[r2SCAN+rVV10] CuScO3 [P63/mmc]: net spin moment = 0.1 μB per atom
[B3LYP] tantalum oxyphosphate (TaO(PO4)) [Cc, #9]: net spin moment = 0.0 μB per atom
[r2SCAN meta-GGA] RbNa3Mg4F12 [Cmcm, #63]: net spin moment = 0.0 μB per atom
[r2SCAN meta-GGA] ThBe13 [Fm-3c]: net spin moment = 0.0 μB per atom
[r2SCAN meta-GGA] Li5TlB4 [P-3m1]: net spin moment = 0.0 μB per atom
[r2SCAN meta-GGA] Li3Al [Pm-3m, #221]: net spin moment = 0.1 μB per atom
[r2SCAN+rVV10] MoRe2Se4 [P-1, #2]: net spin moment = 0.0 μB per atom
[r2SCAN+rVV10] SiO2 [I-42d]: net spin moment = 0.0 μB per atom